Simulation summary

NH2/NH-terminated amorphous Si3N4 after structural rearrangement, one impact of a neutral 25 eV Ar atom, incident along the normal, aimed at a point 0.1 Å from the highest Si atom, on a line that passes 0.60 Å from H 0.7 Å above the top and 0.66 Å from N at the top, slab at 0 K
functional: r2SCAN molecular dynamics
remark: the total energy wasn't well conserved; one trajectory, not a mean; a learned potential made the glass
maximum recoil energy of any Si target atom: 0.96 eV
maximum recoil energy of any N target atom: 10.80 eV
maximum recoil energy of any H target atom: 2.95 eV